Formula & Symmetry & Theory & Electronic permittivity & Lowest optical vibration at Γ [cm⁻¹] & Highest vibration at Γ, with the longitudinal shift [cm⁻¹] \\
\hline
K4NaNb5O15 & Pm & r2SCANh & 4.58 & -59 & 912 \\
Ca3 O6 W1 & R-3, rhombohedral & HSE06 & 3.49 & 104 & 828 \\
Cd1 Se5 Zn4 & I-4m2, tetragonal & HSEsol & 6.19 & 44 & 249 \\
Be4 Cd1 Te5 & I-4, tetragonal & HSEsol & 7.05 & 75 & 499 \\